Calculated properties

methylated amorphous SiO2 (a model of SiOCH), with 2.8 Si-CH3 and 1.4 OH per nm², carrying the product of O-H* + Ru(C6H6)(chd) → O-Ru(C6H6)(chd·H)*, reaction Ru(C6H6)(chd·H)* + H2 → RuH(C6H6)* + chd·H2, 1.45 nm² cell, gas at 10 Pa / transition-state theory on optB88-vdW//r²SCAN+rVV10 (remark: not checked against measurements; a lower path may exist; an unconfirmed saddle; one patch of a glass that a learned potential made; the saddle may be that of another motion; the slab may have a lower form; with estimated vibrations) / log10 of the net rate per site in s⁻¹ at 150 °C, for this reaction in the absence of competing ones: -12.3 / log10 of the net rate per site in s⁻¹ at 250 °C, for this reaction in the absence of competing ones: -9.1 / log10 of the net rate per site in s⁻¹ at 350 °C, for this reaction in the absence of competing ones: -7.0 / log10 of the net rate per site in s⁻¹ at 450 °C, for this reaction in the absence of competing ones: -5.4